Calculated properties

MACE-MPA-0 (machine-learned potential) run on intermetallic Pd₃Cu₇ (space group C2/m) finished: volume per atom = 13 Å^3/atom
GGA-PBEsol run on C15 uranium dialuminide, +2% uniaxial strain along [001] finished: DOS near EF (about ±0.2 eV) = 1.811 states/eV per atom, spin polarization around the Fermi energy = 37.36 %, maximum local spin moment = 1.995 Bohr magnetons, energy relative to the unstrained structure = 4.464 meV per atom, stress along the uniaxial loading direction (positive for tension) = 3.759 GPa